Simulation summary

Formula  Space group  Case  measured  Theory  Work function φ [eV]
In4Sb3Se(110) surface  I-42m  outermost layer In2SbSe, subsurface In2Sb2  -  r²SCAN+rVV10  4.0
Rh9Y4Ge5(10-14) surface  R-3m  outermost layer Y, subsurface RhGe  -  DFT (r2SCAN)  4.1
Cu2MnIn  Fm-3m  (100) surface, ending in 2 Cu over MnIn  -  DFT (r2SCAN)  4.3
In4Cu3Sr8N5(001) surface  Immm  outermost layer CuN (out of CuIn2N), subsurface 2 Sr  -  DFT (r2SCAN)  3.9
Ba6Ge5N2  Pmmn  (011) surface, ending in Ba over Ge (out of BaGe) and Ge  -  DFT (r2SCAN)  2.5
Y5Sb4S  I4/m  (110) surface, ending in YSb over Sb  -  r²SCAN+rVV10  3.9
Pt8Al21  I41/a  (110) surface, ending in Al over Al, Al and PtAl  -  DFT (r2SCAN)  4.4
Os(10-11) surface  P63/mmc  outermost layer Os, subsurface Os  Os (P63/mmc): work function = 5.93 eV (Richardson value, thermionic emission)  DFT (r2SCAN)  5.3